Calculated properties

bare tetragonal SrTiO3(001), TiO2-ended, ordered monolayer of the carboxylic acid C11H5F17O2 (R-COOH → RCOO* + H*, R = 1H,1H,2H,2H-perfluorodecyl, H* on a surface anion), molecular coverage 3.3 nm⁻², 1 per periodic cell / rev-vdW-DF2 (remark: this kind of calculation missed its lab check; such changes were mostly too negative) / change in work function on coating (the step in the vacuum level, with no band bending): 0.86 eV